First-principles data

## fcc Pt (111)/1T-PtTe2 (0001) junction
r2SCAN+rVV10 results
work of separation: 1.89 J m⁻²
minimum interfacial distance: 2.53 Å
work function of Pt minus that of PtTe2: 1.30 eV

## hexagonal CuS (0001)/bcc W (111) junction
r2SCAN+rVV10 results
work of separation: 3.78 J m⁻²
minimum interfacial distance: 2.22 Å
work function of CuS minus that of W: -0.33 eV